At the GGA-PBEsol level, rhombohedral Mo2CoNiSi2 (R-3m) shows an E_f of 0.04 eV atom⁻¹. At the r2SCAN+SOC level, tetragonal Ba2HfPbO6 (P4/mmm) (uniaxially strained by +1.2% along [001]) (remark: doubtful) shows a hole effective mass (harmonic mean over directions) of 0.558 mₑ. According to GGA-PBE, orthorhombic CrTiZrN3 (Imm2) has a lattice constant a of 3.075 Å, a b-axis lattice constant of 4.396 Å, a c-axis lattice parameter of 9.155 Å, a ρ of 6.256 g/cm3, a nearest-neighbor distance averaged over all atoms of 2.111 Å and a smallest first-neighbour distance of chromium of 2.072 Å. According to PW91, monoclinic ordered W0.5Mo0.5Si2 (C2/m) has a D(E) averaged from about 0.2 eV below to about 0.2 eV above EF of 0.084 states/eV per atom. At the PET-OMat-S (machine-learned potential) level, Mg4As2Se (P-6m2) shows an E_f of -0.61 eV atom⁻¹. According to PET-MAD-S 1.6 (machine-learned potential), tetragonal ordered In0.5Sc0.5N (I-42d) has a bulk modulus B0 of 135 GPa. According to rev-vdW-DF2, tetragonal MgSn3O4 (P4mm) (under an applied pressure of 1 GPa) has a lattice constant a of 3.861 Å, a c-axis lattice parameter of 9.190 Å, a ρ of 5.388 g/cm3, a nearest-neighbor distance averaged over all atoms of 2.142 Å, a smallest first-neighbour distance of oxygen of 1.982 Å and a longest O bond length in the first coordination shell of 2.269 Å. According to PET-OMat-S (machine-learned potential), tetragonal WReO6 (P4/mmm) (under an applied pressure of 4 GPa) has a volume per atom of 13.8 A^3/atom. Measurements on GaP0.5As0.5 (alloy, F-43m) find a smallest direct gap of 2.04 eV (polycrystal, 1e+17 carriers per cm³, 300 K, electroreflectance). At the PBE0 level, CuAu-ordered Ga2AsP (P-4m2) shows a theoretical Eg (direct) of 2.388 eV. According to HSE06 hybrid DFT, an atomically thin sheet of CrOBr has a largest atomic spin magnetic moment of 2.467 μ_B. According to MACE-MPA-0 (machine-learned potential), SnGe2SiO8 (Cmmm) (-1% uniaxial strain along [100]) has a volume per atom of 9.9 A^3/atom. According to DFT-LDA, Ga3Al2InN3P3 (P31m) (+1.5% biaxial strain in the (11-20) plane) has a theoretical energy gap of 0.00 eV.